{"compound": "transition structure for RhH(PH2)Cl(CO)2 formation from RhCl(CO)2 and PH3 by gas-phase oxidative addition", "system": "reaction path with spin multiplicity 1", "method": "ωB97X-D3(BJ)", "bond-breaking P···H distance [Å]": 2.17, "Mayer bond order of the scissile phosphorus–hydrogen bond": 0.22, "Rh-P distance (forming bond) [Å]": 2.30, "Mayer bond order of the forming Rh-P bond": 0.92, "Rh-H distance (forming bond) [Å]": 1.53, "Mayer bond order of the forming Rh-H bond": 0.78}